A (100)-oriented surface of Nb2S (space group C2/m, no. 12) (d_slab = 20.4 Å) was studied in r²SCAN, where its surface formation energy equals 1.08 J m-2.
A (001)-oriented surface of GaP (gallium phosphide) (space group P42/mnm, no. 136) (d_slab = 7.7 Å) was studied in LDA (remark: doubtful: it includes the strain energy of another functional's geometry), where its surface formation energy equals 0.87 J m-2. When GaP (F-43m) is measured, the surface energy is 2 J/m² (single crystal, (111) face, indentation bend fracture).
Within BLYP, a (010)-oriented surface of CsAu2P (space group Cmcm, no. 63) (d_slab = 14.4 Å) (remark: doubtful: it includes the strain energy of another functional's geometry) is found to have a surface formation energy of 0.16 J m-2.
A (100)-oriented surface of CsSbF4 (cesium tetrafluoroantimonate(III)) (space group C2, no. 5) (d_slab = 11.3 Å) was studied in HSE06, where its surface formation energy equals 0.09 J m-2.
The (010) surface of Rh2AsBi (space group P21/c) (9.8 Å film) was studied in PBEsol, where its surface formation energy equals 1.01 J m-2.
Within WC, a (0001)-oriented surface of SnNi2Se3 (space group P-3m1, no. 164) (d_slab = 10.1 Å) (remark: doubtful: it includes the strain energy of another functional's geometry) is found to have a surface formation energy of 0.36 J m-2.
Within HSE06, the (0001) surface of Ca2Pd6Si (space group R-3m) (15.1 Å film) (remark: doubtful: it includes the strain energy of another functional's geometry) is found to have a surface formation energy of 1.21 J m-2.
Within HSE06, a (100)-oriented surface of LuCuAs2 (space group P4/nmm, no. 129) (d_slab = 9.5 Å) (remark: doubtful: it includes the strain energy of another functional's geometry) is found to have a surface formation energy of 1.29 J m-2.